{"compound": "alpha-GaN", "system": "Rh_Ga", "method": "r2SCAN with HSE06 band edges", "ZPL (h⁺ capture at q = 0) [eV]": 1.65, "relaxation energy E_rel (hole capture, initial charge 0) [eV]": 0.49, "mean energy of the phonons coupled to hole capture by a centre of charge 0 [meV]": 66, "HR factor S, lower limit (h⁺ capture, charge state 0)": 7.4, "classical hole capture barrier (q = 0) [eV]": 0.69, "full width at half maximum of the emission band at 300 K for hole capture at charge 0 [eV]": 0.46}
{"compound": "B-Ta₂O₅", "system": "Gd_Ta", "method": "r2SCAN with HSE06 band edges + a polaron self-interaction correction", "remark": "a charge may not be stable", "zero-phonon transition energy for electron capture by the q = -1 defect [eV]": 3.57, "reorganisation energy λ for electron capture by a centre of charge -1 [eV]": 1.39, "mean phonon energy of the q → q − 1 electron-capture transition with q = -1 [meV]": 54, "Huang–Rhys factor (lower bound) for electron capture in the -1 charge state": 25.9, "classical barrier height Eb for radiationless electron capture at defect charge -1 [eV]": 0.85, "emission linewidth at 300 K for electron capture by the -1 charge state [eV]": 0.73}
{"compound": "ZrO2", "space_group": "Pca21", "system": "interstitial Li", "method": "DD-RSH-CAM", "remark": "the carriers may be the host's own; a lower state may be missing; this method missed its lab check on levels", "ZPL (h⁺ capture at q = 0) [eV]": 5.63, "relaxation energy E_rel (hole capture, initial charge 0) [eV]": 1.08, "mean energy of the phonons coupled to hole capture by a centre of charge 0 [meV]": 64, "HR factor S, lower limit (h⁺ capture, charge state 0)": 17.0, "classical hole capture barrier (q = 0) [eV]": 4.80, "free-to-bound emission peak (radiative hole capture, initial q = 0) [eV]": 4.55}
{"compound": "3R-MoS₂", "space_group": "R3m", "system": "Cu_Mo", "method": "HSE06", "remark": "this method missed its lab check on levels", "zero-phonon transition energy for electron capture by the q = 0 defect [eV]": 1.06, "reorganisation energy λ for electron capture by a centre of charge 0 [eV]": 0.04, "peak photon energy emitted if electron capture by the 0 charge state is radiative [eV]": 1.02, "emission linewidth at 300 K for electron capture by the 0 charge state [eV]": 0.10}
{"compound": "monoclinic InAl₇N₈", "space_group": "Cm", "system": "Fe_In, chemically ordered alloy", "method": "DD-RSH-CAM", "remark": "this method missed its lab check on levels", "ZPL (h⁺ capture at q = -1) [eV]": 4.13, "relaxation energy E_rel (hole capture, initial charge -1) [eV]": 0.79, "mean energy of the phonons coupled to hole capture by a centre of charge -1 [meV]": 88, "HR factor S, lower limit (h⁺ capture, charge state -1)": 9.0, "classical hole capture barrier (q = -1) [eV]": 3.55, "free-to-bound emission peak (radiative hole capture, initial q = -1) [eV]": 3.34}
{"compound": "rutile TiO₂", "system": "Mo_Ti", "method": "HSE06", "ZPL (h⁺ capture at q = +1) [eV]": 2.18, "relaxation energy E_rel (hole capture, initial charge +1) [eV]": 1.07, "mean energy of the phonons coupled to hole capture by a centre of charge +1 [meV]": 77, "HR factor S, lower limit (h⁺ capture, charge state +1)": 13.9, "classical hole capture barrier (q = +1) [eV]": 0.29, "free-to-bound emission peak (radiative hole capture, initial q = +1) [eV]": 1.11}
{"compound": "B3 AlP", "system": "As_Al", "method": "DD-RSH-CAM", "zero-phonon transition energy for electron capture by the q = +2 defect [eV]": 1.38, "reorganisation energy λ for electron capture by a centre of charge +2 [eV]": 0.28, "mean phonon energy of the q → q − 1 electron-capture transition with q = +2 [meV]": 43, "Huang–Rhys factor (lower bound) for electron capture in the +2 charge state": 6.5, "classical barrier height Eb for radiationless electron capture at defect charge +2 [eV]": 1.10, "peak photon energy emitted if electron capture by the +2 charge state is radiative [eV]": 1.11}
{"compound": "2H-WSe₂", "space_group": "P6₃/mmc", "system": "Nᵢ", "method": "HSE06", "remark": "a lower state may be missing; this method missed its lab check on levels", "zero-phonon transition energy for electron capture by the q = 0 defect [eV]": 0.81, "reorganisation energy λ for electron capture by a centre of charge 0 [eV]": 0.10, "mean phonon energy of the q → q − 1 electron-capture transition with q = 0 [meV]": 30, "Huang–Rhys factor (lower bound) for electron capture in the 0 charge state": 3.1, "classical barrier height Eb for radiationless electron capture at defect charge 0 [eV]": 1.34, "peak photon energy emitted if electron capture by the 0 charge state is radiative [eV]": 0.71}
{"compound": "α-Ga₂O₃", "system": "Cr_Ga", "method": "r2SCAN with HSE06 band edges", "remark": "this method missed its lab check on levels", "zero-phonon transition energy for electron capture by the q = +1 defect [eV]": 2.73, "reorganisation energy λ for electron capture by a centre of charge +1 [eV]": 0.95, "mean phonon energy of the q → q − 1 electron-capture transition with q = +1 [meV]": 77, "Huang–Rhys factor (lower bound) for electron capture in the +1 charge state": 12.3, "classical barrier height Eb for radiationless electron capture at defect charge +1 [eV]": 0.84, "emission linewidth at 300 K for electron capture by the +1 charge state [eV]": 0.67}
{"compound": "cubic Y₂O₃", "system": "Si_O", "method": "HSE06", "ZPL (h⁺ capture at q = +3) [eV]": 3.32, "relaxation energy E_rel (hole capture, initial charge +3) [eV]": 0.95, "mean energy of the phonons coupled to hole capture by a centre of charge +3 [meV]": 54, "HR factor S, lower limit (h⁺ capture, charge state +3)": 17.5, "classical hole capture barrier (q = +3) [eV]": 1.49, "free-to-bound emission peak (radiative hole capture, initial q = +3) [eV]": 2.38}
{"compound": "wurtzite ZnO", "space_group": "P63mc", "system": "Co on Zn's site", "method": "r2SCAN with HSE06 band edges", "remark": "this method missed its lab check on levels", "ZPL (h⁺ capture at q = 0) [eV]": 1.44, "relaxation energy E_rel (hole capture, initial charge 0) [eV]": 0.59, "mean energy of the phonons coupled to hole capture by a centre of charge 0 [meV]": 53, "HR factor S, lower limit (h⁺ capture, charge state 0)": 11.1, "classical hole capture barrier (q = 0) [eV]": 0.30, "full width at half maximum of the emission band at 300 K for hole capture at charge 0 [eV]": 0.47}
{"compound": "hawleyite (CdS)", "system": "Ni_Cd", "method": "r2SCAN with HSE06 band edges", "remark": "this method missed its lab check on levels", "zero-phonon transition energy for electron capture by the q = +1 defect [eV]": 1.63, "reorganisation energy λ for electron capture by a centre of charge +1 [eV]": 0.31, "mean phonon energy of the q → q − 1 electron-capture transition with q = +1 [meV]": 31, "Huang–Rhys factor (lower bound) for electron capture in the +1 charge state": 9.9, "classical barrier height Eb for radiationless electron capture at defect charge +1 [eV]": 1.42, "emission linewidth at 300 K for electron capture by the +1 charge state [eV]": 0.31}
{"compound": "C", "space_group": "Fd-3m", "system": "interstitial Mn", "method": "HSE06", "remark": "a lower state may be missing; this method missed its lab check on levels", "ZPL (h⁺ capture at q = -1) [eV]": 3.40, "relaxation energy E_rel (hole capture, initial charge -1) [eV]": 0.24, "mean energy of the phonons coupled to hole capture by a centre of charge -1 [meV]": 89, "HR factor S, lower limit (h⁺ capture, charge state -1)": 2.7, "classical hole capture barrier (q = -1) [eV]": 10.46, "free-to-bound emission peak (radiative hole capture, initial q = -1) [eV]": 3.16}
{"compound": "HfSiO4", "space_group": "I41/amd", "system": "interstitial Ru", "method": "HSE06", "remark": "a lower state may be missing; this method missed its lab check on levels", "ZPL (h⁺ capture at q = +1) [eV]": 3.99, "relaxation energy E_rel (hole capture, initial charge +1) [eV]": 1.83, "mean energy of the phonons coupled to hole capture by a centre of charge +1 [meV]": 59, "HR factor S, lower limit (h⁺ capture, charge state +1)": 31.0, "classical hole capture barrier (q = +1) [eV]": 0.64, "free-to-bound emission peak (radiative hole capture, initial q = +1) [eV]": 2.16}
{"compound": "cubic MgO", "space_group": "Fm3̄m", "system": "Ce_Mg", "method": "DD-RSH-CAM", "remark": "not checked against measurements", "ZPL (h⁺ capture at q = +1) [eV]": 4.35, "relaxation energy E_rel (hole capture, initial charge +1) [eV]": 1.30, "mean energy of the phonons coupled to hole capture by a centre of charge +1 [meV]": 88, "HR factor S, lower limit (h⁺ capture, charge state +1)": 14.8, "classical hole capture barrier (q = +1) [eV]": 1.80, "free-to-bound emission peak (radiative hole capture, initial q = +1) [eV]": 3.05}
{"compound": "h-BN", "space_group": "P6₃/mmc", "system": "Y_B", "method": "DD-RSH-CAM", "zero-phonon transition energy for electron capture by the q = +1 defect [eV]": 5.42, "reorganisation energy λ for electron capture by a centre of charge +1 [eV]": 0.81, "mean phonon energy of the q → q − 1 electron-capture transition with q = +1 [meV]": 117, "Huang–Rhys factor (lower bound) for electron capture in the +1 charge state": 6.9, "classical barrier height Eb for radiationless electron capture at defect charge +1 [eV]": 6.55, "peak photon energy emitted if electron capture by the +1 charge state is radiative [eV]": 4.61}
{"compound": "3C-SiC", "system": "Sn_C", "method": "DD-RSH-CAM", "zero-phonon transition energy for electron capture by the q = +1 defect [eV]": 1.34, "reorganisation energy λ for electron capture by a centre of charge +1 [eV]": 0.38, "mean phonon energy of the q → q − 1 electron-capture transition with q = +1 [meV]": 81, "Huang–Rhys factor (lower bound) for electron capture in the +1 charge state": 4.7, "classical barrier height Eb for radiationless electron capture at defect charge +1 [eV]": 0.61, "peak photon energy emitted if electron capture by the +1 charge state is radiative [eV]": 0.96}
{"compound": "rutile SnO₂", "system": "B_O", "method": "r2SCAN with HSE06 band edges", "remark": "an unsure finite-size correction", "zero-phonon transition energy for electron capture by the q = +4 defect [eV]": 1.46, "reorganisation energy λ for electron capture by a centre of charge +4 [eV]": 0.72, "mean phonon energy of the q → q − 1 electron-capture transition with q = +4 [meV]": 36, "Huang–Rhys factor (lower bound) for electron capture in the +4 charge state": 19.9, "classical barrier height Eb for radiationless electron capture at defect charge +4 [eV]": 0.20, "emission linewidth at 300 K for electron capture by the +4 charge state [eV]": 0.49}
{"compound": "bromellite (BeO)", "system": "As_Be", "method": "DD-RSH-CAM", "ZPL (h⁺ capture at q = 0) [eV]": 6.67, "relaxation energy E_rel (hole capture, initial charge 0) [eV]": 2.04, "mean energy of the phonons coupled to hole capture by a centre of charge 0 [meV]": 73, "HR factor S, lower limit (h⁺ capture, charge state 0)": 27.8, "classical hole capture barrier (q = 0) [eV]": 2.64, "free-to-bound emission peak (radiative hole capture, initial q = 0) [eV]": 4.64}
{"compound": "cubic BAs", "space_group": "F-43m", "system": "interstitial Ru", "method": "HSE06", "remark": "a lower state may be missing; this method missed its lab check on levels", "zero-phonon transition energy for electron capture by the q = +1 defect [eV]": 1.40, "reorganisation energy λ for electron capture by a centre of charge +1 [eV]": 0.28, "mean phonon energy of the q → q − 1 electron-capture transition with q = +1 [meV]": 32, "Huang–Rhys factor (lower bound) for electron capture in the +1 charge state": 8.9, "classical barrier height Eb for radiationless electron capture at defect charge +1 [eV]": 1.09, "peak photon energy emitted if electron capture by the +1 charge state is radiative [eV]": 1.11}
{"compound": "rhombohedral ZnInGaO₄", "space_group": "R3m", "system": "vanadium substituting for zinc", "method": "HSE06", "remark": "this method missed its lab check on levels", "ZPL (h⁺ capture at q = +2) [eV]": 1.55, "relaxation energy E_rel (hole capture, initial charge +2) [eV]": 1.27, "mean energy of the phonons coupled to hole capture by a centre of charge +2 [meV]": 69, "HR factor S, lower limit (h⁺ capture, charge state +2)": 18.4, "classical hole capture barrier (q = +2) [eV]": 0.02}
{"compound": "rutile GeO₂", "system": "C_O", "method": "r2SCAN with HSE06 band edges", "ZPL (h⁺ capture at q = -1) [eV]": 2.16, "relaxation energy E_rel (hole capture, initial charge -1) [eV]": 0.81, "mean energy of the phonons coupled to hole capture by a centre of charge -1 [meV]": 71, "HR factor S, lower limit (h⁺ capture, charge state -1)": 11.4, "classical hole capture barrier (q = -1) [eV]": 0.57, "full width at half maximum of the emission band at 300 K for hole capture at charge -1 [eV]": 0.60}
{"compound": "monoclinic HfO₂", "space_group": "P2₁/c", "system": "Mo_Hf", "method": "r2SCAN with HSE06 band edges", "zero-phonon transition energy for electron capture by the q = +1 defect [eV]": 3.03, "reorganisation energy λ for electron capture by a centre of charge +1 [eV]": 0.97, "mean phonon energy of the q → q − 1 electron-capture transition with q = +1 [meV]": 78, "Huang–Rhys factor (lower bound) for electron capture in the +1 charge state": 12.4, "classical barrier height Eb for radiationless electron capture at defect charge +1 [eV]": 1.10, "emission linewidth at 300 K for electron capture by the +1 charge state [eV]": 0.68}
{"compound": "zincblende GaAs", "system": "Na_Ga", "method": "DD-RSH-CAM", "remark": "may be too deep", "zero-phonon transition energy for electron capture by the q = -1 defect [eV]": 0.80, "reorganisation energy λ for electron capture by a centre of charge -1 [eV]": 0.21, "mean phonon energy of the q → q − 1 electron-capture transition with q = -1 [meV]": 19, "classical barrier height Eb for radiationless electron capture at defect charge -1 [eV]": 0.40, "peak photon energy emitted if electron capture by the -1 charge state is radiative [eV]": 0.59, "emission linewidth at 300 K for electron capture by the -1 charge state [eV]": 0.25}
{"compound": "triclinic Ge₄Se₃S", "space_group": "P1̄", "system": "C_Ge, ordered alloy, Wyckoff position 2i, coordinated by 3 Se at an average distance of 2.55 Å", "method": "r2SCAN+rVV10 with HSE06 band edges", "zero-phonon transition energy for electron capture by the q = +1 defect [eV]": 0.91, "reorganisation energy λ for electron capture by a centre of charge +1 [eV]": 0.43, "mean phonon energy of the q → q − 1 electron-capture transition with q = +1 [meV]": 19, "Huang–Rhys factor (lower bound) for electron capture in the +1 charge state": 22.4, "classical barrier height Eb for radiationless electron capture at defect charge +1 [eV]": 0.13, "emission linewidth at 300 K for electron capture by the +1 charge state [eV]": 0.36}
{"compound": "wurtzite CdSe", "space_group": "P63mc", "system": "interstitial Si", "method": "r2SCAN+rVV10 with HSE06 band edges", "remark": "a lower state may be missing; the guest may have taken a host atom's site; an unsure finite-size correction", "ZPL (h⁺ capture at q = +3) [eV]": 0.79, "relaxation energy E_rel (hole capture, initial charge +3) [eV]": 1.62}
{"compound": "zincblende GeSi", "system": "Feᵢ", "method": "r2SCAN with HSE06 band edges", "remark": "a lower state may be missing", "zero-phonon transition energy for electron capture by the q = +1 defect [eV]": 0.76, "reorganisation energy λ for electron capture by a centre of charge +1 [eV]": 0.10, "mean phonon energy of the q → q − 1 electron-capture transition with q = +1 [meV]": 32, "Huang–Rhys factor (lower bound) for electron capture in the +1 charge state": 3.1, "classical barrier height Eb for radiationless electron capture at defect charge +1 [eV]": 1.14, "emission linewidth at 300 K for electron capture by the +1 charge state [eV]": 0.18}
{"compound": "monoclinic GaAl₇N₈", "space_group": "Cm", "system": "Zr_Ga, chemically ordered alloy", "method": "DD-RSH-CAM", "remark": "a lower state may be missing; this method missed its lab check on levels", "ZPL (h⁺ capture at q = 0) [eV]": 5.14, "relaxation energy E_rel (hole capture, initial charge 0) [eV]": 0.81, "mean energy of the phonons coupled to hole capture by a centre of charge 0 [meV]": 80, "HR factor S, lower limit (h⁺ capture, charge state 0)": 10.2, "classical hole capture barrier (q = 0) [eV]": 5.74, "free-to-bound emission peak (radiative hole capture, initial q = 0) [eV]": 4.33}
{"compound": "monoclinic Al₇BN₈", "space_group": "Cm", "system": "Mg_B, chemically ordered alloy", "method": "HSE06", "remark": "not checked against measurements", "zero-phonon transition energy for electron capture by the q = 0 defect [eV]": 4.68, "reorganisation energy λ for electron capture by a centre of charge 0 [eV]": 0.70, "mean phonon energy of the q → q − 1 electron-capture transition with q = 0 [meV]": 78, "Huang–Rhys factor (lower bound) for electron capture in the 0 charge state": 8.9, "classical barrier height Eb for radiationless electron capture at defect charge 0 [eV]": 5.69, "peak photon energy emitted if electron capture by the 0 charge state is radiative [eV]": 3.99}
{"compound": "alpha-AlF3", "space_group": "R-3c", "system": "interstitial Zn", "method": "DD-RSH-CAM", "remark": "a lower state may be missing; this method missed its lab check on levels", "ZPL (h⁺ capture at q = +1) [eV]": 9.87, "relaxation energy E_rel (hole capture, initial charge +1) [eV]": 2.28, "mean energy of the phonons coupled to hole capture by a centre of charge +1 [meV]": 58, "HR factor S, lower limit (h⁺ capture, charge state +1)": 39.2, "classical hole capture barrier (q = +1) [eV]": 6.32, "free-to-bound emission peak (radiative hole capture, initial q = +1) [eV]": 7.59}
{"compound": "alpha-Si3N4", "space_group": "P31c", "system": "interstitial Pd", "method": "DD-RSH-CAM", "remark": "a lower state may be missing; this method missed its lab check on levels", "zero-phonon transition energy for electron capture by the q = +1 defect [eV]": 4.30, "reorganisation energy λ for electron capture by a centre of charge +1 [eV]": 0.89, "mean phonon energy of the q → q − 1 electron-capture transition with q = +1 [meV]": 75, "Huang–Rhys factor (lower bound) for electron capture in the +1 charge state": 11.9, "classical barrier height Eb for radiationless electron capture at defect charge +1 [eV]": 3.26, "peak photon energy emitted if electron capture by the +1 charge state is radiative [eV]": 3.41}
{"compound": "α-Al2O3", "space_group": "R-3c", "system": "Li on Al's site", "method": "HSE06", "zero-phonon transition energy for electron capture by the q = -1 defect [eV]": 6.66, "reorganisation energy λ for electron capture by a centre of charge -1 [eV]": 1.40, "mean phonon energy of the q → q − 1 electron-capture transition with q = -1 [meV]": 78, "Huang–Rhys factor (lower bound) for electron capture in the -1 charge state": 18.0, "classical barrier height Eb for radiationless electron capture at defect charge -1 [eV]": 4.92, "peak photon energy emitted if electron capture by the -1 charge state is radiative [eV]": 5.26}